DFT results

DD-RSH-CAM gives the Cd_Mo defect in 2H-MoTe2 (#194) (remark: this charge state isn't settled) a Cd–Te nearest-neighbour bond length for charge -1 of 2.86 Å, a magnitude of the Cd displacement from its lattice site for defect charge -1 of 0.21 Å, a Cd–Te nearest-neighbour bond length for charge -2 of 2.86 Å, a magnitude of the Cd displacement from its lattice site for defect charge -2 of 0.20 Å, a Cd–Te nearest-neighbour bond length for charge -3 of 2.86 Å and a magnitude of the Cd displacement from its lattice site for defect charge -3 of 0.17 Å.